At the PBEsol level, the (1 1 0) face of L-FMg₂N (7.4-Å-thick slab) shows a surface energy of 2.2 J/m2.
At the PBEsol level, the (11-20) face of CN₃VW₃ in P3m1, trigonal (5.7-Å-thick slab) shows a surface energy of 2.9 J/m2.
According to PBEsol, the (100) surface of Ru3CoAl4 in I4/mmm (10.4 Å film) has a surface energy of 2.6 J/m2.
At the PBEsol level, the (11-20) face of AsGa₂In₂N₃ in R3m, rhombohedral (3.5-Å-thick slab) shows a surface energy of 0.7 J/m2.
According to HISS, the (1 0 0) face of EuSn₂Zn₂ in P4/nmm, tetragonal (4.5-Å-thick slab) (remark: doubtful: it includes the strain energy of another functional's geometry) has a surface energy of 0.7 J/m2.
According to PBEsol, the (1 0 0) face of Li₂RaSe₄Sn in I-42m, tetragonal (3.6-Å-thick slab) has a surface energy of 0.4 J/m2.
At the HSE06 level, the (010) surface of Co4PdNi in Amm2 (6.4 Å film) (remark: doubtful: it includes the strain energy of another functional's geometry) shows a surface energy of 1.3 J/m2.
According to PBEsol, the (1 1 1) face of Rh₃W in Pm-3m, cubic (11.0-Å-thick slab) has a surface energy of 2.6 J/m2.